Calculated properties

| Compound | Space group | Method | Density [g/cm³] | Energy above competing phases [meV/atom] | Cohesive energy [eV/atom] | States at Fermi level [per eV per atom] |
|---|---|---|---|---|---|---|
| LuVBi2 | R-3m | r2SCAN+rVV10 | 10.22 | 160 | 3.98 | 0.61 |